Crystal, Case, Functional, Remark, Mo-H bond distance [Å], Shortest Mo-Mo bond distance [Å], max. Mo-Mo bond distance [Å], d_min(Mo_surf–C_ads) [Å], Longest surface–adsorbate Mo–C bond [Å]
bare Mo(110), "surface Mo atom (bonded to H and 10 Mo, and to 2 C of the adsorbate; level with the adsorbate-free surface's top heavy atom) beside the adsorbed product of the step Cu(acac)2 → Cu(acac)* + acac*, coverage 0.89 per nm²", r2SCAN+rVV10, the product may have lower forms, 2.00, 2.67, 3.19, 2.53, 2.57